With r2SCAN, we obtain for ScMgGa3 in Cmcm an absolute value of the nuclear quadrupole coupling constant of magnesium of 2.34 MHz and a frequency of the uppermost Mg NQR line of 0.651 MHz.

With r2SCAN, we obtain for La6NiSn2 in Fm-3m an average Bader charge of La of 0.89 e, an average Bader charge of Ni of -1.52 e and an average Bader charge of Sn of -1.91 e.

With r2SCAN, we obtain for ScAg2In in P63/mmc an average interband ε₂ between 800 and 2500 nm of 27.

With r2SCAN, we obtain for Ba8Rh3Au2 in C2/m a DOS(EF) of 0.54 per eV per atom.

With r2SCAN, we obtain for Sr2MgPd2Zn in Ibam a ΔEf of -0.52 eV atom⁻¹.

With r2SCAN+U shifted to the HSE06 gap, we obtain for Mn(PO4)F in P-1 a computed onset–gap separation (E_onset − E_gap) of 0.16 eV, a direct absorption onset at α = 10 μm⁻¹ of 2.70 eV, a linear absorption coefficient (direct transitions, 589 nm) of 1.6 per μm and an ideal PCE at 0.5 μm absorber thickness (direct transitions only) of 19.1 %.

With r2SCAN, we obtain for Ag3Au2Zn2 in Immm an elastic stiffness C44 of 46.8 GPa, an elastic stiffness C55 of 14.4 GPa and an elastic stiffness C66 of 31.8 GPa.

With r2SCAN, we obtain for PdCrIrO6 in P-31c a d ln μ/d ln V of the magnetic moment μ of 1.74 and a bulk modulus under hydrostatic loading of 185 GPa.

With r2SCAN, we obtain for TiCu5 in Cmmm an ε′(633 nm) of 9.9 and an imaginary part of the dielectric function at 633 nm of 21.

Calculations on Y4Au3Al in Pmm2 with r2SCAN yield an interband part of Im ε(ω) at a photon energy of 3 eV of 5.0 and an interband part of Im ε(ω) at a photon energy of 5 eV of 7.3.

Calculations on Ca2IrPd3Ga4 in P-4m2 with r2SCAN yield a nearest-neighbour Pd–Ga distance of 2.48 Å, a nearest-neighbour Ir–Ga distance of 2.49 Å and a nearest-neighbour Ca–Ga distance of 3.23 Å.

Calculations on Ag2GaAl in C2/c with r2SCAN yield an average Bader charge of Ag of -0.43 e, an average Bader charge of Ga of -0.05 e and an average Bader charge of Al of 0.91 e.

With r2SCAN+rVV10, we obtain for the Mössbauer hyperfine parameters of 119Sn in BaCuSn2Se4 in Cmcm a Sn Mössbauer isomer shift with respect to CaSnO3 or SnO2 of 3.31 mm/s, a tin quadrupole splitting Δ of 0.24 mm/s, an EFG Vzz (Sn) of -2.75 ×10²¹ V/m² and a Sn-site field-gradient asymmetry parameter of 0.48.

Calculations on CdZn3Al8S16 in R3m with r2SCAN yield an electron effective mass m* of 0.46 m₀.

Calculations on Y7Rh2S2 in Imm2 with r2SCAN yield an optical absorption per unit volume of a small spherical particle in water between 400 and 700 nm of 19 μm²/μm³ and an optical absorption per unit volume of a small spherical particle in water between 700 and 1350 nm of 6.9 μm²/μm³.

With r2SCAN, we obtain for LuCuZrS4 in Imma an average Bader charge of Lu of 1.96 e, an average Bader charge of Cu of 0.63 e, an average Bader charge of Zr of 2.17 e and an average Bader charge of S of -1.19 e.

With r2SCAN, we obtain for Sr2SnO2Se2 in C2/m a volume of 21.5 Å^3/atom.

With r2SCAN, we obtain for Ca2Ag3AlGe4 in P-4m2 a resistivity–mean free path product along the worst axis of 141 ×10⁻¹⁶ Ω m².

Calculations on Zr3NbRu4 in Pmmm with r2SCAN yield a mean Zr Bader volume of 12.8 Å^3, a mean Nb Bader volume of 14.0 Å^3 and a mean Ru Bader volume of 20.6 Å^3.

Calculations on KYb(CO3)2 in C2/c with r2SCAN yield a width of the fully spin-polarized energy window below the VBM of 0.18 eV and an absolute difference between majority- and minority-spin CBM energies of 4.51 eV.

With r2SCAN, we obtain for Mg2TiPt9 in P4/mmm a modulus of rigidity of 98.9 GPa, a Young modulus of 258 GPa, a Poisson ratio (ν) of 0.31, a ρ_calc of 17 g/cm³, a bulk modulus under hydrostatic loading of 222 GPa and an elastic anisotropy index Aᵁ of 0.35.

Calculations on Sc5Mg2Cu2In in P4/mbm with r2SCAN yield a bare Drude plasma energy of 3.06 eV, a minimum unscreened plasma energy over polarizations of 2.01 eV, a lowest plasmon frequency of 12.34 eV, a quasi-static Q_LSPR (−ε1/ε2) at 633 nm of 0.07, a solar absorptance of an opaque sample of 43 % and a luminous transmittance of a 10 nm thick film of 29 %.

Calculations on Y5Rh4Pd in P4/mmm with r2SCAN yield a CIE L* of 73, a redness (a*) of 8, a CIE 1976 b* coordinate of 13 and a C*ab of 15.

With r2SCAN, we obtain for Ca2YAu2 in P4/mbm an Y 4d orbital occupancy per atom of 2.3, a DOS-weighted average of E − EF over occupied Y 4d states of -1.67 eV, an Au 5d orbital occupancy per atom of 9.7 and a DOS-weighted average of E − EF over occupied Au 5d states of -4.93 eV.